Calculated properties

| formula | case | theory | remark | relative energy (references: bulk monoclinic P21/c and free H2O, 0 K) [meV per cation] |
|---|---|---|---|---|
| free-standing HfO2 slab (parent phase: tetragonal P42/nmc, orientation: (001), cation layers: 2) | indexed on a 3.6 × 3.6 × 5.2 Å cell, with 2 H2O taken up on each face per 25 Å² cell | PBEsol on r2SCAN+rVV10 geometries | not checked against measurements; it may have no barrier to the lower form; only metastable | 49.4 |
| a free-standing (101) film of 5 cation layers cut from tetragonal (P42/nmc) Hf0.5Zr0.5O2 | indexed on a 3.6 × 3.6 × 5.2 Å cell, Hf and Zr in alternate planes, with 5 H2O taken up on each face per 45 Å² cell | r2SCAN on r2SCAN+rVV10 geometries | not checked against measurements; it may have no barrier to the lower form; only metastable | -43.6 |